HfMoN2 (P-6m2), W substituting for Mo, 1 in 9 by DFT (PBE) → mean density of states in a window of roughly ±0.4 eV centred on EF 0.510 states/eV per atom
Zr4MoC5 (R-3m), Se substituting for C (site 3 of 3), 6.67% Se by DFT (LDA) → mean density of states in a window of roughly ±0.4 eV centred on EF 0.177 states/eV per atom
rhombohedral Au₄Y₃ (R3̄), neutral N at an interstitial site (Nᵢ), 28-atom cell by DFT (r2SCAN) → mean density of states in a window of roughly ±0.4 eV centred on EF 0.545 states/eV per atom
orthorhombic Si₂Zr (Cmcm), neutral B at an interstitial site (Bᵢ), 30-atom cell by DFT (LDA) → mean density of states in a window of roughly ±0.4 eV centred on EF 0.371 states/eV per atom
Si3CGe2 (I-4m2), neutral Si-on-Ge antisite, 30-atom cell by DFT (PBEsol) → mean density of states in a window of roughly ±0.4 eV centred on EF 0.079 states/eV per atom
delta-WN (P-6m2), V substituting for W, 1 in 18 by DFT (r2SCAN) → mean density of states in a window of roughly ±0.4 eV centred on EF 0.503 states/eV per atom
trigonal Hf₂Se₆Ti (P3̄m1), neutral missing Se atom (V_Se) (site 2 of 3), 36-atom cell by PBE+D3(BJ) (remark: doubtful) → mean density of states in a window of roughly ±0.4 eV centred on EF 0.308 states/eV per atom
orthorhombic GePdPtSi (Pmn2₁), Ga-for-Ge substitution (Ga_Ge), 12.5% Ga by LAK → mean density of states in a window of roughly ±0.4 eV centred on EF 0.251 states/eV per atom
NbSe₂Te₂W, 2D sheet by DFT (PBE) (remark: doubtful) → mean density of states in a window of roughly ±0.4 eV centred on EF 0.531 states/eV per atom
WTi3C4 (R-3m), Ta substituting for Ti (site 2 of 2), 1 in 12 by rVV10 → mean density of states in a window of roughly ±0.4 eV centred on EF 0.307 states/eV per atom
ordered HfTe₁.₅S₁.₅, Se-for-S substitution (Se_S) (next to 2 Hf and 2 Te) in a sheet, 16.7% Se by DFT (PBE) → mean density of states in a window of roughly ±0.4 eV centred on EF 0.194 states/eV per atom
trigonal AsGa₆P₂Sb₃ (P31m) by DFT (PBE) → mean density of states in a window of roughly ±0.4 eV centred on EF 0.071 states/eV per atom, mixing energy relative to Ga₂AsSb and Ga₂PSb in the P3m1 structure -1.328 meV/atom
alpha-Si₂W, neutral missing W atom (V_W), 27-atom cell by DFT (PBE) → mean density of states in a window of roughly ±0.4 eV centred on EF 0.168 states/eV per atom
MgCu4Sn (F-43m), Al substituting for Mg, 1 in 4 by DFT (PBEsol) → mean density of states in a window of roughly ±0.4 eV centred on EF 0.174 states/eV per atom
tetragonal AuNiO₂ (P4̄m2), Cl-for-O substitution (Cl_O) (next to 4 Ni), 12.5% Cl by BLYP → mean density of states in a window of roughly ±0.4 eV centred on EF 0.665 states/eV per atom
hexagonal Cl₃Zr (P6₃/mcm), Hf-for-Zr substitution (Hf_Zr), 16.7% Hf by r2SCAN+D3(BJ) → mean density of states in a window of roughly ±0.4 eV centred on EF 0.219 states/eV per atom
monoclinic ordered Ta₀.₅Nb₀.₅Al₃ (C2/m), neutral antisite Ta on the Al sublattice (Ta_Al) (next to 8 Al, 2 Nb and 2 Ta), 24-atom cell by AM05 → mean density of states in a window of roughly ±0.4 eV centred on EF 0.293 states/eV per atom
rhombohedral Al₂Li₃ (R3̄m), under +1% of biaxial strain in the (0001) plane ({111} on the underlying cubic axes) by DFT (PBEsol) → mean density of states in a window of roughly ±0.4 eV centred on EF 0.193 states/eV per atom
orthorhombic ordered PtGe₀.₅Si₀.₅ (Pmc2₁), under +1% of biaxial strain in the (001) plane (on the ordered crystal's own axes) by MS2 → mean density of states in a window of roughly ±0.4 eV centred on EF 0.253 states/eV per atom
tetragonal Al₂Mo (P4/mmm), under +0.75% of biaxial strain in the (001) plane by DFT (PBE) → mean density of states in a window of roughly ±0.4 eV centred on EF 0.463 states/eV per atom
monoclinic ordered Ni₂Ge₀.₂₅Si₀.₇₅ (Pm), neutral missing Ni atom (V_Ni) (site 6 of 8), 24-atom cell by DFT (r2SCAN) → mean density of states in a window of roughly ±0.4 eV centred on EF 0.430 states/eV per atom
rhombohedral CHf₂N₃Zr₂ (R3̄m), O-for-N substitution (O_N) (next to 3 Hf and 3 Zr), 16.7% O by DFT (PBE) → mean density of states in a window of roughly ±0.4 eV centred on EF 0.301 states/eV per atom
tetragonal Co₃Ni₂Pt₂ (I4/mmm), Ag-for-Pt substitution (Ag_Pt), 25% Ag by DFT (PBE) → mean density of states in a window of roughly ±0.4 eV centred on EF 1.300 states/eV per atom, electron spin polarization in an energy window around EF -63.80 %, M_tot per cell 13.79 Bohr magnetons, largest single-site spin moment (m_max) 1.800 Bohr magnetons
hexagonal NbTe₄W (P6̄m2), neutral antisite W on the Te sublattice (W_Te) (next to 3 W), 24-atom cell by DFT (LDA) → mean density of states in a window of roughly ±0.4 eV centred on EF 0.597 states/eV per atom